Simulation summary

According to r²SCAN+rVV10, the band of the rock of CH3 bonded to Si (mixed with the antisymmetric Si-C stretch of CH3 bonded to Si; the 2nd highest in wavenumber of 3 such; 2 modes per cell) at the reacting site before the step O-SiMe3* + BCl3 → O-BCl2* + SiMe3Cl (earlier: SiMe3(NMe2) binds at O-H and loses NMe2 as HNMe2) on hydroxylated α-cristobalite SiO2(101) (single silanols, 4.9 OH/nm²) (1.6 nm² per periodic cell) (remark: such values missed their lab check in r2SCAN+rVV10) has a harmonic wavenumber (intensity-weighted mean) of 763 cm-1 and a harmonic wavenumber with D in place of H of 621 cm-1.